Ruddlesden-Popper TiSr2O4, Gd-for-Ti substitution (GdTi), 1 in 5 by PBEsol+SOC -> net spin magnetic moment per cell 5.978 Bohr magnetons, maximum local spin moment 6.431 Bohr magnetons, largest orbital moment magnitude on any atom 0.024 Bohr magnetons
TaVO4 (P2/c), neutral vanadium-on-Ta antisite, 24-atom cell by optB88-vdW -> net spin magnetic moment per cell 8 Bohr magnetons, maximum local spin moment 1.681 Bohr magnetons
CsAlCl4 (Pnma), Te substituting for Cl (site 1 of 3), 1 in 32 by LDA -> net spin magnetic moment per cell 1.004 Bohr magnetons, maximum local spin moment 0.430 Bohr magnetons
IrFeO4 (I41md), Mn-for-Fe substitution (MnFe), 1 in 4 by HSE (remark: doubtful) -> net spin magnetic moment per cell 0.998 Bohr magnetons, maximum local spin moment 2.949 Bohr magnetons